Simulation summary

With r2SCAN on r2SCAN+rVV10 geometries, we obtain for a surface Ir atom (bonded to 9 Ir, and to N of the adsorbate; 1.1 Å below the adsorbate-free surface's top heavy atom) beside reacted SiMe3(NMe2) (split into C4H12NSi (on Ir and O) and CH3 (on O)) on p(2×2)-O/Ir(111) (0.25 ML, fcc hollow) (adsorption density 0.98 nm⁻²) (remark: other products may be lower) a Bader charge of Ir (ground state) of 0.08 e and a Bader charge of Ir (with the core hole, counting its charge) of -0.08 e.
With PBEsol at r2SCAN's lattice, we obtain for a complex of a vacancy on the gallium sublattice and a hydrogen interstitial (V_Ga–H_i) in beta-Ga2O3 (charge -1, at a 4-fold site of Ga, Cs symmetry, local vibrational mode: the 2nd highest of 2, a bend or wag of H across its bond to O) a harmonic wavenumber of 874 cm-1.
With DD-RSH-CAM, we obtain for Ga on Ge's site in cristobalite-like GeSe2 (space group I-42d) (remark: this method missed its lab check) a highest stable charge of 1 e and a lowest stable charge of -1 e.
Calculations on a complex of a hydrogen interstitial and a hydrogen interstitial (H_i–H_i) in CaF2 (space group Fm-3m) (most stable geometry for each charge state) with DFT-HSE06 (remark: not checked against measurements) yield a change in formation energy at a hydrostatic volume change of -1.5% (charge 0) of 41 meV, a change in formation energy at a hydrostatic volume change of +1.5% (charge 0) of -40 meV, a change in formation energy at -2% biaxial strain in the (001) plane in the most favourable orientation (charge 0) of 66 meV, a change in formation energy at +2% biaxial strain in the (001) plane in the most favourable orientation (charge 0) of -91 meV, a change in formation energy at -1% strain under uniaxial stress along [110] in the most favourable orientation (charge 0) of 7 meV and a change in formation energy at +1% strain under uniaxial stress along [110] in the most favourable orientation (charge 0) of -15 meV.
Calculations on interstitial B in C (space group Fd-3m) (charge -1, no free-carrier scattering) with PBEsol (partly with r2SCAN force constants) + T-matrix and Boltzmann transport (remark: the same calculation in r2SCAN missed its lab check on dopants that give free carriers; from a small supercell, whose images affect the defect strongly) yield a threshold defect concentration (lowering the lattice thermal conductivity at 300 K by 10%) of 2.4e+18 cm⁻³ and a threshold defect concentration (lowering the lattice thermal conductivity at 300 K by 50%) of 3.6e+19 cm⁻³.
With r2SCAN+rVV10, we obtain for SrTiO3 perovskite ((001) film clamped to the lattice of SrIrO3, space group Ima2, pseudocubic axes a ≤ b) (remark: not checked against measurements; omits the quantum motion that keeps real SrTiO3 non-polar) a mean polar displacement of Ti along a of 0.079 Å, a mean polar displacement of Ti along b of 0.079 Å and a mean polar displacement of Ti along c of 0.000 Å.
Calculations on the reaction CH3N(CH)CH2CN(CH)CH3* → CH3N(CH)CCH2* + CH3NCH* on Al/Co-terminated CoAl(110) with optB88-vdW//rev-vdW-DF2 (remark: not checked against measurements) yield a reaction energy (each species adsorbed separately) of -0.99 eV.
With r2SCAN ΔSCF, we obtain for an O atom (neighbours Ga at 1.82 Å (which has 4 O), Zn at 1.90 Å (4 O), Ga at 1.92 Å (3 O); 3.29 Å from the defect) at an O vacancy holding one H (charge -1; as H on metal; the missing O was bonded to 1 In and 2 Ga; nearest metals Ga at 1.7 Å, In at 1.8 Å, Ga at 2.3 Å, Ga at 3.2 Å and Ga at 3.3 Å) in amorphous In-Ga-Zn oxide (In:Ga:Zn = 1:4:1) (remark: not checked against measurements; a learned potential made the glass; metals trap two of the electrons, and in HSE06 such forms are almost never as stable as charge +1; without the cell's charged background, about 0.2 eV higher per unit of positive charge) a core-level O 1s binding-energy shift (relative to its element's mean in the defect-free film) of -0.59 eV.
With ωB97M-V//ωB97X-D3(BJ), we obtain for the gas-phase ion-pair formation e⁻ + GaCl(AsH3) → Ga(AsH3)⁺ + Cl⁻ + e⁻ (remark: not checked against measurements) a thermochemical threshold energy at 0 K of 6.51 eV.
With r2SCAN+rVV10, we obtain for the band of the O-H stretch of weakly hydrogen-bonded OH bonded to two Al (mixed with the O-H stretch of OH bonded to two Al; one mode per cell) at the reacting site after the step O-H* + SiH2Cl2 → O-SiH2Cl* + HCl on hydroxyl-covered (0001) face of alpha-Al2O3 with 15.3 bridged OH groups/nm² (cell area 1.4 nm²) (remark: the product may have lower forms) a mean length of the stretching bonds of 0.960 Å, a Cartesian force constant between the bond's two atoms (along the bond) of 49.1 eV/Å², a share of the named motion in the band of 51 % and a hydrogen-bond length from H to Cl of 2.34 Å.
Calculations on a single Cu adatom on the Ru(0001) surface alloy with 25 at.% Pt in the outermost layer with r2SCAN+rVV10 (remark: not checked against measurements; the program warned about an electronic state; the added element's arrangement is assumed) yield a hopping diffusion barrier in the easiest direction of 0.190 eV.
Calculations on an extra Ru atom in amorphous TiO2 (Fermi level at mid-gap) with DD-PBE0 on r2SCAN geometries (remark: not checked against measurements; a learned potential made the glass) yield a most stable charge state of 4 e.
With DFT-r2SCAN, we obtain for an O atom (bonded to 3 In; 2.84 Å from the defect) at interstitial H (charge -1; as H on metal; nearest metals In at 1.8 Å, In at 1.9 Å, In at 2.6 Å, Zn at 3.2 Å and In at 3.6 Å) in amorphous phase of InGaZnO4 (270 K/ps quench) (remark: such values missed their lab check; a learned potential made the glass; usually not the lowest form at this charge) a quadrupole coupling C_Q of ¹⁷O of 4.33 MHz and a field-gradient asymmetry η of 0.28.
Calculations on an O atom (bonded to 2 In, 1 Ga and 1 Zn; 3.95 Å from the defect) at interstitial H (charge -1; as a hydroxyl; nearest metals Zn at 2.3 Å, Zn at 2.3 Å, Zn at 2.5 Å, In at 2.7 Å and In at 3.1 Å) in amorphous 4:2:3 indium-gallium-zinc oxide with HSE06 on r2SCAN geometries (remark: such values missed their lab check; a learned potential made the glass; it may ionize in a larger cell; metals trap two of the electrons, and in HSE06 such forms are almost never as stable as charge +1) yield a quadrupole coupling C_Q of ¹⁷O of 3.02 MHz.
With r2SCAN+rVV10, we obtain for cubic rocksalt (B1) AlN with 33.3% erbium substitution on the cation sublattice (unstressed, disorder represented by a single Al32Er16N48 quasirandom cell) (remark: this method missed its lab check) an energy relative to the wurtzite phase of 290.7 meV per formula unit.
With transition-state theory on ωB97M-V//r2SCAN+rVV10 with a CCSD(T) cluster correction, we obtain for the reaction H2(g) + Cl* → H* + HCl(g) (exchange with a surface group; the two bonds swap partners) at a surface Si atom on Si0.5Ge0.5(001) 2×1, Cl-covered, strained to Si, −2.0% (2.36 nm² surface cell) (remark: not checked against measurements; one random arrangement of the alloy) a log10 of the rate of crossing the barrier in s⁻¹ (from the gas at 1 Torr, per free site, 400 °C) of -11.8, a log10 of the rate of crossing the barrier in s⁻¹ (from the gas at 1 Torr, per free site, 600 °C) of -8.1, a log10 of the rate of crossing the barrier in s⁻¹ (from the gas at 1 Torr, per free site, 800 °C) of -5.8 and a log10 of the rate of crossing the barrier in s⁻¹ (from the gas at 1 Torr, per free site, 1000 °C) of -4.1.